MgAu2Sn (space group Fm-3m) by vdW-DF-cx (remark: without LO-TO splitting) => highest Γ-point phonon frequency 219 cm⁻¹
Sr2LaCu (space group P4mm), on the lattice of Ca2LaCu by DFT (r2SCAN) => ρλ perpendicular to the c-axis 17.68 10⁻¹⁶ Ω m², out-of-plane (c-axis) ρλ product 21.38 10⁻¹⁶ Ω m²
monoclinic MgCdZnS3 (space group Cm) by PET-OMAD-S (machine-learned potential) (remark: without LO-TO splitting) => highest Γ-point phonon frequency 348 cm⁻¹
KHBrI (space group Pm) by DFT-PBEsol (remark: without LO-TO splitting) => highest Γ-point phonon frequency 1460 cm⁻¹